Q: What does Meep, on r2SCAN+rVV10 with the gap of HSE06 give for MgAs₂ (I4₁22, no. 98)?
A: The ER of the wire-grid polarizer (WGP) at 365 nm is 45.5 dB and the wire-grid transmission for the passed polarisation at 365 nm is 57 %.

Task: estimate the Meep, on r2SCAN result for alpha-Dy.
Answer: ER of the wire-grid polarizer (WGP) at 365 nm 24.0 dB and wire-grid transmission for the passed polarisation at 365 nm 68 %

Q: What does Meep, on r2SCAN give for La₃MgN (Pm3̄m, no. 221)?
A: The ER of the wire-grid polarizer (WGP) at 365 nm is 13.0 dB and the wire-grid transmission for the passed polarisation at 365 nm is 58 %.

Task: estimate the Meep, on r2SCAN result for Co₂Ge (Pnma, no. 62).
Answer: ER of the wire-grid polarizer (WGP) at 365 nm 22.2 dB and wire-grid transmission for the passed polarisation at 365 nm 65 %

Task: estimate the Meep, on r2SCAN+rVV10 result for Ba₄Bi₂I (I4̄2d, no. 122).
Answer: ER of the wire-grid polarizer (WGP) at 365 nm 18.7 dB and wire-grid transmission for the passed polarisation at 365 nm 69 %

Q: What does Meep, on r2SCAN give for HfZr₅N₆ (C2/m, no. 12)?
A: The ER of the wire-grid polarizer (WGP) at 365 nm is 0.2 dB and the wire-grid transmission for the passed polarisation at 365 nm is 41 %.

Task: estimate the Meep, on r2SCAN+U with the gap of HSE06 result for Ba₃Mo₂O₇ (I4/mmm, no. 139).
Answer: ER of the wire-grid polarizer (WGP) at 365 nm 4.2 dB and wire-grid transmission for the passed polarisation at 365 nm 84 %

Q: What does Meep, on r2SCAN+rVV10 give for MgAg5Hg2 (Pbam)?
A: The ER of the wire-grid polarizer (WGP) at 365 nm is 14.1 dB and the wire-grid transmission for the passed polarisation at 365 nm is 59 %.

Task: estimate the Meep, on r2SCAN result for LiFeP (P4/nmm, no. 129) (gap: HSE06, wavelength: 365, period: 100, width: 30, height: 150).
Answer: ER of the wire-grid polarizer (WGP) at 365 nm 17.6 dB and wire-grid transmission for the passed polarisation at 365 nm 65 %

Task: estimate the Meep, on r2SCAN with the gap of HSE06 result for V₂F₇ (Imma, no. 74).
Answer: ER of the wire-grid polarizer (WGP) at 365 nm 1.3 dB and wire-grid transmission for the passed polarisation at 365 nm 83 %

Q: What does Meep, on r2SCAN give for spinel CuCrTiS₄ (Imma, no. 74)?
A: The ER of the wire-grid polarizer (WGP) at 365 nm is 21.8 dB and the wire-grid transmission for the passed polarisation at 365 nm is 68 %.

Task: estimate the Meep, on r2SCAN result for Heusler Cu₂HfAl.
Answer: ER of the wire-grid polarizer (WGP) at 365 nm 33.3 dB and wire-grid transmission for the passed polarisation at 365 nm 64 %

Task: estimate the Meep, on r2SCAN result for LuHgIn (P6₃mc, no. 186).
Answer: ER of the wire-grid polarizer (WGP) at 365 nm 35.5 dB and wire-grid transmission for the passed polarisation at 365 nm 67 %

Task: estimate the Meep, on r2SCAN result for La2SnSe (R-3m).
Answer: ER of the wire-grid polarizer (WGP) at 365 nm 17.9 dB and wire-grid transmission for the passed polarisation at 365 nm 66 %

Q: What does Meep, on r2SCAN give for ScPd₄Al₃ (R3̄m, no. 166)?
A: The ER of the wire-grid polarizer (WGP) at 365 nm is 20.0 dB and the wire-grid transmission for the passed polarisation at 365 nm is 65 %.

Task: estimate the Meep, on r2SCAN result for Ta₆Co₁₆Si₇ G phase.
Answer: ER of the wire-grid polarizer (WGP) at 365 nm 30.6 dB and wire-grid transmission for the passed polarisation at 365 nm 67 %